monoclinic Rb₉O₂ (P2₁/m) was studied in r2SCAN+rVV10, where its formation enthalpy equals -0.63 eV per atom.
Within r2SCAN meta-GGA, trigonal Ba₃CaRe₂N₆ (P3̄m1) is found to have a formation enthalpy of -0.98 eV per atom.
monoclinic C₁₂H₁₄CoLiN₁₀O₂ (C2/c) was studied in r2SCAN+rVV10, where its formation enthalpy equals -0.17 eV per atom.
tetragonal Nb₂Pt₉Ag (P4/mmm) was studied in r2SCAN meta-GGA, where its formation enthalpy equals -0.52 eV per atom.
monoclinic KUCl₄ (C2/c) was studied in r2SCAN+U, where its formation enthalpy equals -2.21 eV per atom.
Ce2GdRu2 (C2/c) was studied in r2SCAN meta-GGA, where its formation enthalpy equals -0.40 eV per atom.
rhombohedral CaHg(CO₃)₂ (R3̄) was studied in r2SCAN meta-GGA, where its formation enthalpy equals -1.73 eV per atom.
Within r2SCAN meta-GGA, rhombohedral Sc₂Ti₃Zn₂ (R3m) is found to have a formation enthalpy of -0.15 eV per atom.